DFT results

[HSE06 on r²SCAN geometries] low-density a-InGaZnO4 (ρ = 5.24 g/cm³), Ga atom (bonded to 4 O; 3.88 Å from the defect) at an O vacancy (charge 0; the missing O was bonded to 1 In and 2 Zn; nearest metals In at 1.7 Å, Zn at 1.7 Å, Zn at 2.9 Å, Ga at 3.1 Å and Ga at 3.3 Å) (remark: such values missed their lab check; a learned potential made the glass): C_Q (e²qQ/h) of ⁷¹Ga = 28.7 MHz